compound	space group	system	method	result
intermetallic Hf2PdAg	Fm-3m	-	BEEF-vdW	density of states within about 0.2 eV of the Fermi energy 1.178 states/eV per atom; average electron speed at the Fermi level 3.545 10⁵ m/s
HfAg5	P4/mmm	+1% biaxial strain in the (001) plane	optB88-vdW	average volume per atom 19 Å³/atom
Ag4Ge2S2Te3Se	P1	-	PET-OMat-S (machine-learned potential)	wavenumber of the lowest-lying optical phonon at the Brillouin zone centre (negative if imaginary) 23.17 1/cm
chalcopyrite GaAs0.5P0.5	-	-	PET-OMAD-S (machine-learned potential)	average volume per atom 21 Å³/atom
AlB2N3	I-4m2	at 1.5 GPa	TASK	computed direct gap E_g,dir 4.726 eV
yttrium gallium aluminum nitride (YGa3Al2N6)	P-4m2	at the lattice parameters of ScGa3Al2N6	B3LYP	computed VBM–CBM gap 3.4 eV
intermetallic MgCo5	P-62m	-	PBEsol+SOC	net spin moment 1.2 μB per atom
chalcopyrite CdSnSb2	-	-	PET-OMAD-S (machine-learned potential)	average volume per atom 34 Å³/atom